Calculated properties

HfZr3Si4 in Pm was studied in PET-MAD-S 1.6 (machine-learned potential) (remark: without LO-TO splitting), where its highest-frequency Γ mode without LO–TO splitting equals 396 1/cm.